First-principles data

crystal & system & theory & remark & core-level O 1s binding energy (from the vacuum level of the adsorbate-free surface, calibrated to one measured line) [eV] & core-level O 1s binding-energy shift (relative to the substrate's own line) [eV] \\
\hline
amorphous SiO2 with 4.1 OH per nm² & O atom (in C2H7O3Si; bonded to C and Si) of the adsorbed product of the step O-Si(OMe)3* + H2O → O-Si(OH)(OMe)2* + MeOH (earlier: Si(OMe)4 binds at O-H and loses OMe as MeOH), coverage 0.69 per nm² & PBEsol ΔSCF on r2SCAN+rVV10 geometries & its lab check passed, but had no case like this; one small patch, and a learned potential made the glass; the surface is metastable, as it has a lower form; the product may have lower forms & 538.09 & -0.07 \\